Within r²SCAN, trigonal As2O6Pb in P-31m, No. 162 is found to have a volume of 12.7 Å³/atom.
Within PBE, tetragonal Nb-Ir-Be-Ga compound Nb2Ir2BeGa2 in P-4m2, No. 115 is found to have a volume of 15.9 Å³/atom.